First-principles data

Formula	System	Method	Result
aqueous [Fe(C2F3O2)(H2O)5]²⁺ ion	octahedral, sextet, ligand bound by 1 carboxyl O; ligand, in any protonation state: trifluoroacetate	B3LYP-D4/C-PCM with 12 explicit outer waters	avg. d(Fe–O_carboxyl) 2.005 Å; average iron–water bond length 2.049 Å; hydrogen-bond number NHB (donor: solute, acceptor: outer waters) 8; number of H-bonds accepted by the solute from the outer waters 3
[Fe(C4H4O6)(H2O)3] dissolved in water	octahedral, quintet, ligand bound by 1 alcohol OH and 2 carboxyl O, protonated at alcohol O and coordinated alcohol O; ligand, in any protonation state: L-tartrate	B3LYP-D4/C-PCM with 12 explicit outer waters	avg. d(Fe–O_carboxyl) 2.154 Å; mean bond length from Fe to the ligand's alcohol OH 2.186 Å; average iron–water bond length 2.128 Å; hydrogen-bond number NHB (donor: solute, acceptor: outer waters) 7; number of H-bonds accepted by the solute from the outer waters 5